HSE06 on r2SCAN geometries predicts that an O atom (bonded to 2 In and 2 Zn; to 2 In and 1 Zn without the defect; 2.51 Å from the defect) at interstitial H (charge -1; as H on metal; nearest metals Zn at 1.7 Å, In at 2.0 Å, Zn at 2.1 Å, Ga at 2.7 Å and Ga at 3.4 Å) in non-crystalline InGaZnO4 formed by cooling at 270 kelvin per picosecond (remark: such values missed their lab check; a learned potential made the glass; usually not the lowest form at this charge) has a nuclear quadrupole coupling constant C_Q of ¹⁷O of 2.62 MHz.